Simulation summary

| compound | symmetry | method | average distance d$_{avg}$ from Sc to the 12 nearest atoms [Å] | average distance d$_{avg}$ from Zr to the 12 nearest atoms [Å] |
|---|---|---|---|---|
| Pd$_{16}$ScZr | No. 12 | r2SCAN | 2.786 | 2.787 |